formula & space group & system & theory & remark & result \\
\hline
Ge1 Nb3 Si2 V3 & P-62m & - & DFT (PBEsol) & - & magnetic moment 0.3 μB per atom \\
Hf2 Pt9 Zn1 & P4/mmm & - & OFR2 & - & density of states within about 0.4 eV of the Fermi level 0.525 states/eV per atom \\
Co3Pt & I4/mmm & - & r2SCAN meta-GGA & - & density of states within about 0.2 eV of the Fermi level 0.902 states/eV per atom; spin polarisation near the Fermi level -67.14 %; largest spin moment on one atom 2.001 μB \\
Sb2 Se2 Sn1 Te3 & P1 & - & r2SCAN+D3(BJ) & - & volume 36 Å³ per atom \\
Au3 Bi1 Sn2 & P21/m & - & DFT (PBEsol) & - & density of states within about 0.4 eV of the Fermi level 0.418 states/eV per atom \\
Ge1 Hg1 Sb2(110) surface & I-42d & slab thickness = 6.7 Å & DFT (PBEsol) & - & surface energy 0.4 J/m² \\
B1 Cu1 Ir1 & Fdd2 & - & r2SCAN+SOC & doubtful: it includes the strain energy of another functional's geometry & formation energy -0.2 eV per atom \\
Ge7 V10 & P-31m & neutral vanadium-on-germanium antisite (6-fold site), 34-atom supercell & r2SCAN meta-GGA & - & mean outward shift of the defect site's first shell of neighbours -0.009 Å; largest shift of a host atom 0.049 Å \\
P3 S1 Zr4 & R-3m & neutral missing phosphorus atom (site 2 of 2), 32-atom supercell & HSEsol & - & density of states within about 0.4 eV of the Fermi level 0.423 states/eV per atom \\
Ir1 Na1 S2 & R-3m & neutral missing sodium atom, 28-atom supercell & GAM & - & theoretical widest gap near the Fermi level 1.254 eV; theoretical gap between filled and empty levels 0.000 eV \\
Ba1 Ca1 Ni2 Si2 & P4mm & substitutional potassium on the barium site, 1/4 substitution & DFT (PBEsol) & - & density of states within about 0.4 eV of the Fermi level 0.705 states/eV per atom \\
Sn2 Y1 Zn2(001) surface & Cmcm & slab thickness = 6.5 Å & optPBE-vdW & doubtful & density of states within about 0.2 eV of the Fermi level 0.693 states/eV per atom \\
Li2 Rb2 S1 Te3 Zn2 & C2 & - & r2SCAN meta-GGA & - & volume 28 Å³ per atom \\
Ti2TaRu3 & Cmmm & (100) surface, 8.7 Å film & r2SCAN meta-GGA & - & work function 4.6 eV \\
In1 Zn1 Zr2 & I4/mmm & - & DFT-LDA & doubtful: it includes the strain energy of another functional's geometry & formation energy -0.3 eV per atom \\
Ge2 Mg1 O6 Sn1(001) surface & C2/c & slab thickness = 5.4 Å & HISS & - & theoretical band gap 5.2 eV \\